First-principles data

Fm-3m Ir(100) on R-3m B6P(10-11), fit 3 by r2SCAN+rVV10 (remark: this method failed a lab check: work of separation) => work of separation 4.50 J/m2
WS2 on GaSe by HSE06 with r2SCAN's spin-orbit shift => computed band gap Eg of GaSe 2.98 eV, computed band gap Eg of WS2 2.04 eV